As2GaIn2P (Pm) by r2SCAN+rVV10 (remark: doubtful: the gap is so narrow that the bands may be inverted) -> mean electron mass 0.03 m_e
CuPt (Pm-3m) by PBEsol -> energy of formation -0.09 eV/atom